At the r2SCAN+rVV10 level, the reaction Si-H + H2O → Si-OH + H2 of one molecule with one Si-H bond in amorphous SiC:H dielectric whose H atomic fraction is 42% (represented by Si<sub>40</sub>C<sub>44</sub>H<sub>60</sub>) (at one 1.49 Å Si–H bond selected for a low product energy, attacked Si coordinated by 1 H and 3 C, leaving H by 1 Si) (remark: this method missed its lab check on reaction energies; the glass is a bond-switching model) shows a Gibbs free energy of reaction at 25 °C with the byproduct released to the gas phase and each gas at 1 bar of -1.08 eV, a Gibbs free energy of reaction at 400 °C with the byproduct released to the gas phase and each gas at 1 bar of -0.96 eV and a Gibbs free energy of reaction at 900 °C with the byproduct released to the gas phase and each gas at 1 bar of -0.86 eV.
At the HSE06 ΔSCF on r2SCAN+rVV10 geometries level, a surface N atom (bonded to 2 Si, and to C of the adsorbate; 0.3 Å below the adsorbate-free surface's top heavy atom) beside intact adsorbed acetic acid on clean β-Si<sub>3</sub>N<sub>4</sub>(0001) slab (surface coverage 0.67 nm⁻²) (remark: its lab check passed, but had no case like this; the surface is metastable, as it has a lower form; at best metastable, as a reacted form is lower) shows a BE(N 1s) relative to E<sub>vac</sub> of the surface prior to adsorption (single-line experimental calibration) of 403.87 eV and an E<sub>B</sub>(N 1s) − E<sub>B</sub>(substrate N 1s) of 1.21 eV.